Calculated properties

Task: estimate the HSE06+SOC result for the GaAsSb (Sb content 56.25%)/InAlAs (In content 68.75%) interface grown on InP(110).
Answer: CBM of the second layer relative to the first layer -0.205 eV, VBM of the first layer relative to the second layer 0.534 eV, calculated band gap Eg of the first layer 0.695 eV and calculated band gap Eg of the second layer 1.024 eV

Q: What does HSE06+SOC give for the AlGaP (Al content 93.75%)/GaP interface grown on GaP(001)?
A: The CBM of the second layer relative to the first layer is 0.572 eV, the VBM of the first layer relative to the second layer is -0.557 eV, the calculated band gap Eg of the first layer is 2.203 eV and the calculated band gap Eg of the second layer is 2.218 eV.